Calculated properties

Compound  Symmetry  Case  Functional  Remark  Calculated band gap [eV]  expt.
Mg₃RhAg₂  -  (101)-cut slab, thickness ≈ 9 Å, indices referred to the ordered cell, Cd substituted for the outermost Ag  r²SCAN  -  0.00  -
Ti₄RuAg  P4/mmm, no. 123  (110) surface, 8.5-Å-thick slab  r²SCAN  -  0.00  -
CdZn₄S₃Te₂  Imm2, no. 44  (010) surface, 4.1-Å-thick slab  r2SCAN+D3(BJ)  -  1.83  -
La8Al2Ge  C2/m  (001) surface, 13.4 Å film  HSEsol  -  0.00  -
Ni4Si  I4/m  (110) surface, 11.5 Å film  HSEsol  -  0.00  -
HfSb₂  I4/mcm, no. 140  (101) surface, 11.3-Å-thick slab  r2SCAN+SOC  -  0.00  -
PtAu4  I4/m  (101) surface, 6.9 Å film  BEEF-vdW  -  0.00  -
Mn₂Fe₃Co₂  -  (110)-cut slab, thickness ≈ 11 Å, indices referred to the ordered cell, Pd substituted for the outermost Co  EV93  -  0.00  -
Cs2AlGaC4O12  P-1  -  PBEsol  doubtful: it relaxed to a cell whose proportions differ from the given one's by over 8%  4.12  -
Fe3Pt4Ni2  C2/m  (100) surface, 15.7 Å film  r²SCAN  -  0.00  -
LuFe4Ge2  P42/mnm  (100) surface, 7.0 Å film  HSE06  -  0.00  -
TiNb₂Mo₃  P4/mmm, no. 123  (110) surface, 6.7-Å-thick slab  HSE06  -  0.00  -
TiRhPtAu  I4̄m2, no. 119  (100) surface, 7.9-Å-thick slab  HSE06  -  0.00  -
SrCaTi₂O₆  I4̄2m, no. 121  (100) surface, 10.8-Å-thick slab  r²SCAN  -  2.98  -
SrCaRhGa  -  (112̄0)-cut slab, thickness ≈ 11 Å, indices referred to the ordered cell, In substituted for the outermost Ga  HSE06  -  0.00  -
TiAl₂  I4₁/amd, no. 141  (001) surface, 6.0-Å-thick slab  LDA  -  0.00  -
NbPdSi  Pnma, no. 62  (010) surface, 5.6-Å-thick slab  r²SCAN  -  0.00  -
WMn2Ga  P4/mmm  (110) surface, 8.4 Å film  HSE06  -  0.00  -
Y₅PtTe₄  I4/mmm, no. 139  -  PBEsol  -  0.00  -
LaZn₂As₂  P3̄m1, no. 164  (112̄0) surface, 8.5-Å-thick slab  HSEsol  -  0.00  -
Cr₂InCl₆  P3̄1m, no. 162  (112̄0) surface, 12.4-Å-thick slab  PBEsol+DMFT  -  1.85  -
UPb2TeO8  P21/c  (001) surface, 4.0 Å film  HSE06  -  3.78  -
β-Ta₂N  -  (112̄0) surface, 7.9-Å-thick slab  HSE06  -  0.00  bulk Ta2N (phase not stated): band gap 0 eV (metallic, no gap)
Rh₅CoAl₄  -  (110)-cut slab, ca. 8 Å thick, outermost aluminum exchanged for nickel  HSE06  -  0.00  -
Sr4BiTe2Br  I4/mmm  (100) surface, 9.9 Å film  PBEsol  -  0.97  -
Mg₃CuZn₂CdSi₂  Amm2, no. 38  -  SG4  -  0.00  -
Ba₄SbBr₅  C2/m, no. 12  (010) surface, 4.9-Å-thick slab  HSE06  -  1.79  -
Mn₄Ni₃Pd  I4/mmm, no. 139  -  PBEsol  -  0.00  -
NbCuAl  I4mm  (100) surface, 7.2 Å film  HISS  -  0.00  -
kotulskite (PdTe)  -  (112̄0) surface, 10.4-Å-thick slab  r²SCAN  -  0.00  bulk PdTe (NiAs type, P63/mmc): band gap 0 eV (a metal, no gap)
ScTi₃  Pmmn, no. 59  (001) surface, 10.4-Å-thick slab  HSE06  -  0.00  -
Ta5WRu4  P4/mmm  (110) surface, 9.0 Å film  HSE06  -  0.00  -